Within LAK on r2SCAN geometries, a Zn atom (bonded to 4 O; 3.14 Å from the defect) at interstitial H (charge +1; as a hydroxyl; nearest metals Ga at 2.4 Å, Ga at 2.6 Å, In at 2.8 Å, Zn at 3.1 Å and In at 3.3 Å) in a-In–Ga–Zn–O with cation ratio In:Ga:Zn = 1:1:2 (remark: such values missed their lab check; a learned potential made the glass) is found to have a C_Q(⁶⁷Zn) of -24.9 MHz.

free-standing TiO2 in the rutile structure (P42/mnm, (100) slab, thickness = 6 cation layers) (2×2 cell, with 1 × (O replaced by 2 F) on each face per 54 Å² cell) was studied in LDA on r2SCAN+rVV10 geometries (remark: not checked against measurements), where its E_surf (mean of both faces, relative to the crystal and free HF and H2O at 0 K) equals 0.6 J/m^2, its substitution energy per O replaced with 2 F, relative to the clean slab, with HF as reactant and H2O as by-product (negative if exothermic) equals -1.632 eV and its absolute vacuum-level difference between the two surfaces equals 0.03 eV.